Relaxed structures from a DFT study of Ni on In's site at the P core of the perfect 60° dislocation in InP (F-43m)

They can include metastable forms and reference structures, such as a clean host or a free molecule. Learned potentials proposed many of the starting structures, and made any amorphous part.

The defect in the dipole's cell (In287NiP288, charge -1, net moment 2 μB), relaxed in r2SCAN:
576
Lattice="19.6787 -20.5315 -0.9592 23.5939 20.5315 0.4259 0 0 16.707" pbc="T T T"
P 23.934 -3.858 -0.062
In 19.049 -2.977 -0.068
In 26.343 -2.996 -0.056
P 16.708 -3.88 0.041
P 21.714 -7.264 0.125
P 29.09 -7.204 0.138
In 24.122 -6.423 0.092
P 31.572 -3.575 0.091
P 21.53 -17.539 0.215
P 24.157 -14.115 0.233
P 26.656 -10.73 0.209
In 21.786 -9.828 0.204
In 29.076 -9.826 0.225
In 16.908 -6.418 0.209
In 31.513 -6.236 0.193
In 16.815 -16.681 0.271
In 24.015 -16.691 0.257
P 16.954 -14.126 0.338
In 26.635 -13.346 0.304
In 19.354 -13.247 0.266
P 19.383 -10.689 0.263
P 11.414 -0.623 0.255
In 14.626 -9.845 0.398
P 14.551 -7.316 0.409
In 34.198 -2.894 0.408
P 12.245 -10.705 0.537
In 12.055 -3.075 0.454
In 9.824 -6.602 0.643
P 42.134 -0.468 0.584
In 37.47 0.439 0.615
P 34.996 -0.415 0.695
P 7.41 -7.325 0.769
P 9.795 -4.116 0.804
P 38.004 2.959 0.771
In 5.351 -2.912 0.939
In 33.45 4.07 0.945
In 35.861 7.31 0.891
P 33.443 6.575 1.005
In 1.318 0.467 1.11
P 31.093 3.185 1.077
In 31.018 10.692 1.109
P 6.043 -0.436 1.155
In 8.563 0.495 1.216
In 28.661 7.356 1.178
P 28.62 9.879 1.21
In 11.696 3.592 1.305
P 11.773 6.248 1.261
P 26.313 6.422 1.304
In 14.175 7.199 1.32
P 14.208 9.82 1.256
P 21.486 9.81 1.342
In 16.64 10.667 1.324
In 23.883 10.693 1.308
P 23.951 13.248 1.347
P 16.724 13.254 1.327
In 26.345 14.157 1.3
P 9.096 3.023 1.428
P 16.849 2.954 1.442
In 26.447 3.876 1.358
P 19.114 6.386 1.38
In 21.516 7.248 1.369
In 19.169 14.091 1.367
P 19.397 16.654 1.435
P 26.541 16.703 1.397
In 21.857 17.546 1.439
P 14.914 -0.553 1.473
P 24.107 2.956 1.468
In 19.254 3.819 1.47
In 17.254 0.403 1.627
P 22.161 -0.47 1.72
P 29.322 -0.423 1.71
In 24.523 0.422 1.708
P 20.281 -3.855 2.041
In 22.663 -2.998 2
In 31.424 0.856 2.025
P 27.678 -3.812 2.068
In 15.496 -2.999 2.112
In 30.117 -2.901 2.116
P 25.378 -7.263 2.191
In 20.491 -6.407 2.207
In 27.797 -6.393 2.208
In 20.367 -16.669 2.306
P 20.531 -14.108 2.347
In 22.958 -13.252 2.313
P 30.274 -10.755 2.317
P 22.998 -10.68 2.291
In 25.427 -9.845 2.273
P 18.11 -7.278 2.298
P 32.726 -7.173 2.303
P 17.939 -17.572 2.351
In 15.811 -13.234 2.438
In 18.194 -9.825 2.355
P 15.809 -10.696 2.475
In 13.361 -6.474 2.511
In 35.196 -6.394 2.452
P 13.218 -3.956 2.519
P 35.386 -3.813 2.504
In 11.05 -9.899 2.642
In 37.905 -2.993 2.568
P 11.012 -7.392 2.714
P 38.559 -0.486 2.697
In 41.015 0.432 2.679
In 34.051 0.686 2.825
In 6.285 -6.43 2.875
In 8.768 -3.151 2.919
In 36.955 3.925 2.873
P 6.37 -3.9 3.001
P 34.56 3.167 3.011
P 37.015 6.452 2.965
In 32.261 7.38 3.109
P 2.446 -0.43 3.19
In 4.911 0.523 3.22
P 5.631 2.997 3.242
In 29.918 4.051 3.179
P 32.22 9.892 3.181
P 9.52 -0.719 3.287
Ni 7.904 3.793 3.295
P 8.146 6.122 3.288
P 29.87 6.559 3.253
In 10.518 7.134 3.331
In 12.992 10.726 3.329
In 27.446 10.731 3.311
In 13.543 0.275 3.432
P 13.12 2.848 3.387
P 15.45 6.367 3.423
In 25.113 7.28 3.396
P 17.861 9.807 3.418
P 25.069 9.829 3.39
In 20.28 10.664 3.431
P 27.482 13.266 3.375
In 22.779 14.113 3.443
P 27.648 3.009 3.452
In 15.531 3.777 3.497
In 22.892 3.837 3.544
P 22.736 6.393 3.46
In 17.868 7.228 3.459
P 20.362 13.23 3.452
P 23.005 16.668 3.52
In 25.426 17.596 3.495
P 20.513 2.963 3.577
P 18.54 -0.461 3.759
P 25.76 -0.476 3.831
In 20.911 0.419 3.773
In 28.076 0.496 3.76
P 23.934 -3.859 4.114
In 19.049 -2.977 4.109
In 26.343 -2.997 4.12
P 16.708 -3.88 4.219
In 24.026 -16.69 4.321
In 26.634 -13.341 4.338
P 21.715 -7.265 4.301
P 29.09 -7.203 4.313
In 24.123 -6.423 4.266
P 31.572 -3.574 4.267
P 21.537 -17.539 4.381
In 16.815 -16.681 4.449
P 24.158 -14.114 4.392
In 19.354 -13.247 4.439
P 19.383 -10.689 4.439
P 26.656 -10.726 4.353
In 21.787 -9.828 4.375
In 29.077 -9.825 4.384
In 16.908 -6.417 4.386
In 31.514 -6.236 4.366
P 11.413 -0.626 4.422
P 16.954 -14.127 4.516
In 14.626 -9.844 4.576
P 14.551 -7.316 4.587
In 12.056 -3.074 4.628
In 34.198 -2.894 4.585
P 12.244 -10.705 4.715
In 9.824 -6.601 4.822
P 42.136 -0.468 4.761
In 37.469 0.439 4.793
P 7.41 -7.325 4.945
P 34.995 -0.415 4.873
P 38.004 2.959 4.949
P 9.796 -4.115 4.978
In 5.353 -2.909 5.102
In 33.451 4.07 5.122
In 35.861 7.311 5.069
P 9.118 3.024 5.153
P 33.443 6.576 5.182
P 6.039 -0.43 5.302
In 1.321 0.468 5.277
In 8.556 0.493 5.292
P 31.092 3.186 5.255
In 31.018 10.693 5.286
In 11.707 3.59 5.426
P 11.775 6.247 5.426
In 28.661 7.356 5.355
P 14.208 9.821 5.432
P 28.62 9.879 5.387
In 26.447 3.877 5.535
P 26.313 6.422 5.481
In 14.176 7.199 5.493
In 21.517 7.248 5.546
P 21.487 9.811 5.518
In 16.64 10.668 5.5
In 23.884 10.693 5.485
P 23.952 13.249 5.523
P 16.724 13.254 5.503
In 19.17 14.091 5.543
In 26.345 14.158 5.475
P 14.915 -0.553 5.647
P 16.851 2.954 5.615
P 24.107 2.956 5.645
In 19.256 3.819 5.647
P 19.115 6.386 5.557
P 19.398 16.655 5.612
P 26.543 16.704 5.57
In 21.858 17.547 5.616
In 17.255 0.403 5.803
P 22.162 -0.47 5.897
P 29.322 -0.423 5.887
In 24.524 0.422 5.885
P 20.281 -3.855 6.218
P 27.678 -3.812 6.245
In 22.664 -2.998 6.177
In 31.423 0.857 6.201
In 15.496 -2.998 6.288
In 30.117 -2.901 6.292
In 25.429 -9.855 6.432
P 25.38 -7.271 6.362
In 20.491 -6.407 6.383
In 27.797 -6.394 6.382
P 17.947 -17.571 6.526
In 20.376 -16.666 6.472
P 20.535 -14.106 6.52
In 22.962 -13.253 6.474
P 22.999 -10.682 6.463
P 30.279 -10.73 6.492
In 18.195 -9.825 6.532
P 18.111 -7.278 6.474
P 32.73 -7.165 6.48
In 15.811 -13.234 6.615
In 35.2 -6.391 6.629
P 15.81 -10.695 6.653
In 13.361 -6.472 6.688
P 13.217 -3.954 6.696
P 35.388 -3.81 6.681
In 37.907 -2.992 6.745
In 11.05 -9.897 6.82
P 11.012 -7.39 6.893
P 38.562 -0.485 6.874
In 41.018 0.433 6.855
In 6.286 -6.423 7.049
In 34.05 0.686 7.003
In 8.767 -3.124 7.08
In 36.954 3.926 7.051
P 37.015 6.453 7.143
P 6.371 -3.89 7.171
P 34.56 3.168 7.188
In 32.261 7.381 7.286
P 9.519 -0.677 7.42
P 2.447 -0.428 7.364
In 4.925 0.471 7.389
P 5.49 2.995 7.411
In 8.017 3.788 7.366
In 29.917 4.052 7.356
P 29.87 6.56 7.43
P 32.22 9.893 7.358
P 13.115 2.848 7.54
P 8.11 6.376 7.452
In 10.571 7.174 7.496
In 13.002 10.737 7.504
In 27.447 10.733 7.487
In 13.552 0.275 7.609
P 27.647 3.01 7.629
P 15.45 6.367 7.598
P 22.736 6.393 7.637
In 17.869 7.228 7.636
In 25.114 7.281 7.573
P 17.861 9.807 7.594
P 25.07 9.831 7.566
In 20.28 10.664 7.607
P 20.362 13.23 7.629
P 27.483 13.269 7.551
In 22.779 14.113 7.619
In 15.532 3.777 7.666
In 22.892 3.837 7.721
P 23.007 16.669 7.696
In 25.43 17.594 7.669
P 20.514 2.962 7.754
P 18.541 -0.461 7.936
In 28.076 0.496 7.937
P 25.76 -0.476 8.008
In 20.913 0.418 7.95
P 23.935 -3.86 8.29
In 19.05 -2.978 8.286
In 26.343 -2.997 8.297
In 24.125 -6.426 8.439
P 16.708 -3.88 8.395
P 31.574 -3.571 8.444
In 23.995 -16.665 8.544
P 26.648 -10.681 8.544
P 21.716 -7.266 8.476
P 29.091 -7.196 8.49
In 31.516 -6.231 8.544
P 21.527 -17.535 8.562
In 16.819 -16.681 8.623
P 24.145 -14.096 8.576
In 26.595 -13.272 8.574
In 19.357 -13.247 8.614
P 19.385 -10.689 8.615
In 21.789 -9.829 8.55
In 29.082 -9.814 8.567
In 16.909 -6.417 8.563
P 11.406 -0.614 8.577
P 16.957 -14.126 8.691
In 14.627 -9.843 8.753
P 14.551 -7.315 8.764
In 12.049 -3.066 8.799
In 34.2 -2.893 8.762
P 12.244 -10.702 8.893
P 42.139 -0.466 8.937
In 9.821 -6.587 8.994
P 34.998 -0.414 9.05
In 37.472 0.439 8.969
P 7.409 -7.32 9.12
P 9.784 -4.097 9.145
P 38.008 2.96 9.125
In 35.861 7.313 9.247
In 5.355 -2.924 9.282
In 33.451 4.071 9.299
P 31.093 3.188 9.432
P 33.444 6.577 9.359
P 6.04 -0.443 9.489
In 8.576 0.398 9.505
In 1.325 0.466 9.456
P 9.207 2.912 9.519
In 28.661 7.358 9.531
In 31.018 10.697 9.462
In 11.789 3.599 9.62
P 11.774 6.251 9.606
P 14.208 9.823 9.608
P 28.621 9.881 9.563
In 26.446 3.877 9.712
P 19.115 6.386 9.734
P 26.313 6.422 9.658
In 14.184 7.202 9.67
In 21.517 7.248 9.722
P 21.486 9.81 9.695
In 16.642 10.668 9.677
In 23.884 10.693 9.661
P 23.951 13.249 9.7
P 16.725 13.255 9.68
In 19.171 14.092 9.72
In 26.345 14.156 9.652
P 26.542 16.703 9.747
P 14.915 -0.553 9.824
P 16.848 2.954 9.789
P 24.106 2.956 9.823
In 19.255 3.819 9.823
P 19.4 16.655 9.789
In 21.86 17.547 9.792
In 17.256 0.403 9.979
P 22.162 -0.472 10.074
P 29.323 -0.421 10.063
In 24.523 0.422 10.062
P 20.282 -3.857 10.395
P 27.679 -3.809 10.422
In 22.665 -3.001 10.354
In 31.424 0.858 10.377
P 25.378 -7.254 10.545
In 15.494 -3 10.464
In 30.118 -2.899 10.47
P 22.997 -10.674 10.644
In 25.421 -9.831 10.628
In 20.494 -6.409 10.56
In 27.799 -6.389 10.562
P 17.943 -17.57 10.704
In 20.369 -16.664 10.658
P 20.53 -14.104 10.7
In 22.952 -13.242 10.667
P 30.279 -10.729 10.671
In 18.198 -9.825 10.709
P 18.112 -7.278 10.651
P 32.73 -7.165 10.657
In 15.814 -13.234 10.791
P 15.812 -10.695 10.829
In 35.201 -6.391 10.806
In 13.359 -6.469 10.863
P 13.21 -3.949 10.868
P 35.389 -3.81 10.858
In 37.908 -2.992 10.922
In 11.048 -9.888 10.995
In 41.02 0.433 11.032
P 11.007 -7.38 11.067
P 38.563 -0.484 11.051
In 6.284 -6.431 11.229
In 34.051 0.687 11.179
In 36.956 3.926 11.226
In 8.767 -3.154 11.275
P 37.017 6.453 11.318
P 6.367 -3.899 11.355
P 34.561 3.168 11.364
P 2.447 -0.427 11.544
In 29.918 4.053 11.533
In 32.261 7.384 11.463
P 32.219 9.896 11.534
P 9.514 -0.713 11.64
In 4.924 0.464 11.577
P 5.486 2.993 11.603
In 8 3.793 11.634
P 8.108 6.379 11.637
P 29.87 6.561 11.606
P 13.13 2.844 11.742
In 10.573 7.177 11.684
In 25.113 7.28 11.75
P 25.069 9.83 11.743
In 13.004 10.738 11.683
In 27.446 10.731 11.664
P 27.48 13.267 11.728
In 13.556 0.266 11.791
P 27.648 3.01 11.806
P 15.451 6.368 11.777
P 22.735 6.393 11.814
In 17.871 7.23 11.813
P 17.862 9.808 11.771
In 20.281 10.664 11.784
P 20.363 13.231 11.806
In 22.78 14.114 11.796
In 25.431 17.593 11.848
P 20.511 2.962 11.932
In 15.546 3.778 11.85
In 22.89 3.837 11.898
P 23.008 16.669 11.873
P 18.539 -0.46 12.113
In 20.911 0.418 12.127
In 28.077 0.497 12.114
P 25.76 -0.476 12.185
P 23.936 -3.86 12.47
In 19.048 -2.978 12.462
In 26.344 -2.996 12.475
In 24.125 -6.425 12.628
P 16.706 -3.88 12.571
P 31.573 -3.571 12.621
P 21.525 -17.535 12.743
In 23.992 -16.665 12.745
P 26.648 -10.682 12.725
In 21.789 -9.828 12.736
In 29.081 -9.814 12.75
P 21.716 -7.265 12.657
P 29.091 -7.196 12.668
In 16.908 -6.417 12.739
In 31.516 -6.231 12.722
In 16.817 -16.681 12.802
P 24.145 -14.096 12.757
In 26.595 -13.273 12.772
In 19.357 -13.246 12.797
P 19.385 -10.688 12.794
P 11.414 -0.625 12.767
P 16.956 -14.126 12.869
In 14.626 -9.843 12.928
P 14.55 -7.314 12.937
In 34.199 -2.893 12.938
In 12.053 -3.076 12.984
P 12.244 -10.702 13.065
P 42.139 -0.466 13.115
In 37.471 0.439 13.145
In 9.821 -6.59 13.179
P 34.997 -0.414 13.225
P 7.409 -7.322 13.3
P 9.787 -4.101 13.346
P 38.007 2.96 13.302
In 35.861 7.313 13.42
In 5.354 -2.923 13.466
In 33.451 4.071 13.474
P 33.443 6.577 13.534
In 1.325 0.466 13.639
P 31.093 3.186 13.607
In 31.018 10.695 13.64
P 6.039 -0.443 13.675
In 8.579 0.396 13.713
In 28.661 7.357 13.708
P 28.621 9.88 13.74
P 9.205 2.911 13.76
In 11.788 3.6 13.818
P 11.773 6.251 13.788
P 26.313 6.422 13.834
P 14.208 9.823 13.786
In 23.883 10.692 13.838
In 26.344 14.156 13.83
In 26.446 3.877 13.888
P 19.114 6.386 13.911
In 14.184 7.202 13.85
In 21.516 7.248 13.899
P 21.486 9.81 13.872
In 16.642 10.668 13.855
P 23.95 13.248 13.877
P 16.725 13.255 13.857
In 19.171 14.092 13.898
P 26.541 16.702 13.927
P 14.913 -0.551 14.007
P 16.844 2.954 13.977
P 24.107 2.957 13.998
In 19.252 3.819 14.003
P 19.399 16.655 13.965
In 21.86 17.547 13.97
P 29.322 -0.422 14.24
In 17.255 0.404 14.158
In 24.523 0.422 14.239
P 22.161 -0.469 14.251
In 22.663 -2.997 14.531
P 20.281 -3.855 14.571
P 27.678 -3.812 14.599
In 15.496 -3 14.642
In 30.117 -2.901 14.647
In 31.424 0.856 14.554
P 25.38 -7.27 14.728
In 20.491 -6.407 14.738
In 27.797 -6.394 14.742
In 20.372 -16.665 14.842
P 22.999 -10.682 14.826
In 25.429 -9.855 14.823
P 18.11 -7.277 14.827
P 32.729 -7.166 14.834
P 17.944 -17.571 14.881
P 20.534 -14.106 14.88
In 22.962 -13.252 14.859
P 30.278 -10.73 14.85
In 18.195 -9.825 14.886
In 15.811 -13.234 14.968
P 15.81 -10.695 15.004
In 13.362 -6.473 15.041
In 35.2 -6.391 14.983
P 13.216 -3.955 15.049
P 35.388 -3.81 15.034
In 37.907 -2.992 15.098
In 11.051 -9.899 15.171
P 11.013 -7.392 15.243
P 38.561 -0.485 15.227
In 41.017 0.433 15.209
In 6.285 -6.428 15.407
In 34.051 0.687 15.355
In 36.955 3.926 15.403
P 6.366 -3.896 15.538
In 8.761 -3.132 15.467
P 34.56 3.168 15.541
P 37.015 6.453 15.494
In 32.261 7.381 15.639
P 2.447 -0.428 15.725
In 29.918 4.051 15.709
P 32.22 9.892 15.711
In 4.926 0.469 15.767
P 5.486 2.994 15.794
P 8.109 6.374 15.823
P 29.87 6.559 15.783
In 27.446 10.731 15.841
P 9.498 -0.686 15.867
P 13.104 2.847 15.947
In 8.011 3.784 15.903
In 10.569 7.174 15.872
In 25.113 7.28 15.927
P 17.861 9.807 15.949
P 25.069 9.83 15.92
In 13.001 10.737 15.861
P 27.482 13.267 15.906
In 13.544 0.273 15.969
P 27.648 3.01 15.982
In 15.526 3.776 16.036
P 15.448 6.366 15.955
P 22.736 6.393 15.99
In 17.868 7.228 15.99
In 20.279 10.663 15.962
P 20.362 13.23 15.983
In 22.779 14.113 15.974
In 25.43 17.595 16.028
P 20.513 2.963 16.108
In 22.892 3.837 16.075
P 23.007 16.669 16.051
P 18.54 -0.46 16.29
In 20.912 0.419 16.304
In 28.076 0.496 16.29
P 25.76 -0.476 16.362
